zinc monoxide (space group P6$_3$mc, No. 186) (hexagonal wurtzite, tensile loading parallel to [2-1-10], cell otherwise free to deform) was studied in r²SCAN, where its true tensile stress (at 15% tensile strain) equals 14.9 GPa, its true tensile stress (at 17.5% tensile strain) equals 15.9 GPa, its true tensile stress (at 18.8% tensile strain) equals 15.7 GPa and its true tensile stress (at 20% tensile strain) equals 14.7 GPa.
Within GGA-PBEsol, Ruddlesden-Popper Sr2TiO4 with 2 Zr for Ti in 4 formula units (lowest arrangement found, stress-free, space group P21/c, the ideal Ruddlesden-Popper cell's axes a ≤ b, single domain at 0 K and fixed strain) (remark: the same calculation in r2SCAN+rVV10 missed its lab check) is found to have a mean static permittivity of 33.9, a static permittivity along a of 41.6, a static permittivity along b of 41.6 and a static permittivity along c of 18.6.
the gas-phase EI fragmentation NbF$_2$Cl$_3$ + e⁻ → [NbF$_2$Cl$_2$]⁺ + Cl + 2e⁻ was studied in B2GP-PLYP-D3(BJ)//ωB97X-D3(BJ) (remark: not checked against measurements), where its thermochemical threshold energy at 0 K equals 11.25 eV.
Within optB88-vdW//rev-vdW-DF2, cyclo[C(CH$_2$CH$_3$)(SiCl)CHCHCHCH]* to cyclo[C(CH$_2$CH$_3$)(Si)CHCHCHCH]* + Cl* over Ni-terminated δ-Ni$_2$Si(100) (axes b < a < c) (remark: not checked against measurements) is found to have a reaction energy (each species adsorbed separately) of -0.43 eV.
The etch step (*O)3Si(OH) + HF(g) → (*O)2SiF(OH) + *OH (HF breaking the Si-O back bond) on OH-covered SiO$_2$ (101) surface (α-cristobalite model) with 4.9 (Si-O)3Si-OH groups per nm² (1.63 nm² surface cell) was studied in HSE06-D3(BJ)//r²SCAN+rVV10 (remark: r2SCAN+rVV10 missed its lab check on barriers; a higher saddle may lie on the way), where its activation barrier (from the adsorbed state) equals 1.43 eV, its transition-state energy (relative to the separated reactants) equals 0.76 eV and its reverse barrier equals 0.58 eV.
Within PBEsol on rescaled r²SCAN geometries, a freestanding 0.45-nm-thick (112)-oriented thin film of niobium monoarsenide (space group I4$_1$md, No. 109) (4 atomic planes, top and bottom surfaces differ, upper one terminated by Nb) (remark: this method missed its lab check on elements' work functions; counted from a Fermi level inside its gap) is found to have a work function (mean of the top and bottom faces) of 4.62 eV.
Within ωB97M-V/C-PCM//B3LYP-D4, the aqueous reaction H2O + Ga(OH)2(OGa(OH)2(H2O))(H2O) → Ga(OH)3(H2O) + Ga(OH)3(H2O) (undissociated molecules at 1 mol/L in pure water, no explicit solvent) (remark: checked against only a few measurements) is found to have a Gibbs energy of reaction at 25 °C of 45.7 kJ/mol.
Mo on Zr's site in free-standing monolayer 1T-ZrS2 was studied in r²SCAN+rVV10 (remark: a lower bound, as the guest's own compounds aren't counted; not checked against measurements), where its formation energy when neutral (Zr-rich, with Mo from bcc Mo) equals 4.11 eV and its formation energy when neutral (S-rich, with Mo from bcc Mo) equals -1.08 eV.
Within r²SCAN+rVV10, the reaction aniline → NHPh* + H* (by N-H scission) on amorphous WO3 with 4.1 OH per nm² (a model of tungsten's native oxide) (1.46 nm² cell) (remark: one patch of a glass that a learned potential made) is found to have a Bader charge of the reacting W atom at the transition state of 2.96 e, a Bader charge of the reacting O atom at the transition state of -1.23 e, a Bader charge of the reacting N atom at the transition state of -1.28 e and a Bader charge of the reacting H atom at the transition state of 0.58 e.
Within r²SCAN+rVV10, the etch step (*Ge)2(*SiH)Ge(OH) + H2O(g) → (*Ge)(*SiH)Ge(OH)2 + *GeH (H2O breaking the Ge-Ge back bond) on Si0.5Ge0.5(100)-(2×1), with one H on each dimer atom (1.22 nm² cell) (remark: one random arrangement of the alloy) is found to have a length of the new Ge-O bond in the product of 1.80 Å and a length of the new Ge-H bond in the product of 1.53 Å.
Within HSE06 on r²SCAN geometries, an O atom (bonded to 1 In, 1 Ga and 1 Zn at 1.92 to 2.03 Å) in amorphous phase of In-Ga-Zn-O with 1:2:1 cation stoichiometry (non-defective cell, melt-quench realization 3) (remark: such values missed their lab check; a learned potential made the glass) is found to have a quadrupole coupling C_Q of ¹⁷O of 3.76 MHz.
Within BEEF-vdW on rescaled rev-vdW-DF2 geometries, a single O-for-Si substitution 2.5 Å under the mixed Ni–Si termination of NiSi(111) (lattice parameters b < a < c, O moves off the lattice site on relaxation) (remark: the same calculation in rev-vdW-DF2 missed its lab check on pure metals; a whole plane shifted sideways, so it may depend on the slab's size; metastable, as the impurity lies over 1 eV lower away from the site) is found to have a substitution energy (O taken from gaseous H2O minus H2, Si returned to solid Si) of 2.82 eV.
Within r²SCAN, La$_2$Ni$_2$I (space group P-6m2, No. 187) (structure optimized with r2SCAN) (remark: without dispersion, so weakly bound layers or chains may lie too far apart) is found to have a ballistic conductance per area (across the (0001) plane) of 0.159 ×10¹⁵ S/m², a ballistic conductance per area (across the (10-10) plane) of 0.392 ×10¹⁵ S/m², a ballistic conductance per area (across the (11-20) plane) of 0.384 ×10¹⁵ S/m² and a ballistic conductance per area (across the (10-11) plane) of 0.376 ×10¹⁵ S/m².
the gas-phase reaction e + Ir(PF$_3$) → Ir⁺ + PF$_3$ + 2e was studied in PBE0-D3(BJ)//ωB97X-D3(BJ) (remark: not checked against measurements; a ground state's spin is unsure), where its thermochemical threshold energy at 0 K equals 11.42 eV.
Within a collision-limit estimate on ωB97M(2)//PBE0-D3(BJ), the gas-phase reaction Ir(iPr-amd)(C2H4)2 → Ir(C2H4)2 + iPr-amd (iPr-amd: N,N'-diisopropylacetamidinato) (remark: not checked against measurements; far from the other functionals) is found to have a log10 of an upper bound on the high-pressure rate constant in s⁻¹ (200 °C) of -19.3, a log10 of an upper bound on the high-pressure rate constant in s⁻¹ (300 °C) of -12.2 and a log10 of an upper bound on the high-pressure rate constant in s⁻¹ (400 °C) of -7.3.
Within r²SCAN+rVV10//rev-vdW-DF2, CH$_2$COH(ads) on Rh(111) (remark: the same calculation in rev-vdW-DF2 missed its lab check; the slab's lower magnetic state isn't used) is found to have a formation energy (against CH4(g), H2O(g) and H2(g)) of 2.04 eV.
Within ωB97M-V with measured sublimation enthalpies, the reaction 4/3 AlH3(N(CH3)3)(g) + 1/2 [RuCl4]2(g) → Ru(s) + 4/3 AlCl3(g) + 4/3 N(CH3)3(g) + 2 H2(g) (remark: this method missed its lab check) is found to have a reaction enthalpy at 298 K of -6.55 eV.
The ligand transfer F* + SiHCl(CH3)2 → H* + SiFCl(CH3)2, which hands H to a top Hf atom (originally bonded to 5 F and 1 O) on F-covered amorphous HfO$_2$ (6.7 F atoms/nm²) (1.19 nm² surface cell) was studied in rev-vdW-DF2//r²SCAN+rVV10 (remark: not checked against measurements; one patch of a glass that a learned potential made; the surface is metastable, as it has a lower form), where its adsorption energy before reaction (negative if bound) equals -0.85 eV, its reaction energy (from the separated reactants to the separated products) equals 0.75 eV, its reaction energy (from the separated reactants to the adsorbed products, before desorption) equals 0.48 eV and its desorption energy of the gaseous product equals 0.27 eV.
Within optB88-vdW//r²SCAN+rVV10, the reaction Si-H* + Mo(C6H6)2 → Si-Mo(C6H6)(C6H6·H)* on H/Si(100)-(2×1) at one H per dimer atom (1.18 nm² supercell) (remark: r2SCAN+rVV10 missed its lab check on barriers; a lower path may exist) is found to have an activation barrier (from the adsorbed state) of 2.12 eV.
Within optB88-vdW//rev-vdW-DF2, the surface reaction SiH$_2$F* → SiH$_2$* + F* on the Si-terminated MnP-type RhSi(011) surface (axes b < a < c) (remark: the same calculation in rev-vdW-DF2 missed its lab check) is found to have an activation barrier from the adsorbed reactant of 0.19 eV.
Within HSE06 on r²SCAN+rVV10 geometries, indium-doped wurtzite Ga$_{0.75}$Sc$_{0.25}$N (2.08% of cation sites) (no applied stress, one quasirandom Ga$_{35}$Sc$_{12}$InN$_{48}$ supercell, lowest-energy route found for polarity inversion of 48 f.u., path unconstrained) is found to have a theoretical band gap (at the transition state) of 3.22 eV.
the gas-phase reaction WF5(SH) → WF5 + SH was studied in ωB97M-V//PBE0-D3(BJ) (remark: not checked against measurements), where its bond dissociation enthalpy at 298 K equals 215.8 kJ/mol, its Gibbs energy of reaction at 298 K and 1 bar equals 167 kJ/mol, its Gibbs energy of reaction at 500 K and 1 bar equals 133 kJ/mol and its Gibbs energy of reaction at 700 K and 1 bar equals 101 kJ/mol.
Within r²SCAN+rVV10, Ni ad-cluster of 5 atoms on a freestanding MoS$_2$ sheet one layer thick, lacking one in 16 of its top S atoms (most stable configuration found, no reaction with the surface) (remark: this method missed its lab check; each separated part has a vacancy of its own; rests on an intact structure that is metastable against reacting with the surface) is found to have a binding energy per atom against isolated adatoms (positive if bound) of -0.55 eV, an energy to detach one atom as an isolated adatom of -0.78 eV and an energy to split into adsorbed clusters of 3 and 2 atoms of -0.59 eV.
Within LAK on r²SCAN geometries, an O atom (bonded to 3 In and 1 Ga; 2.64 Å from the defect) at interstitial H (charge -1; as a hydroxyl; nearest metals Zn at 2.3 Å, Ga at 2.5 Å, In at 2.5 Å, Zn at 2.7 Å and Ga at 2.8 Å) in amorphous phase of In-Ga-Zn-O with 4:1:1 cation stoichiometry (remark: such values missed their lab check; a learned potential made the glass; it may ionize in a larger cell; metals trap two of the electrons, and in HSE06 such forms are almost never as stable as charge +1) is found to have a quadrupole coupling C_Q of ¹⁷O of -2.66 MHz.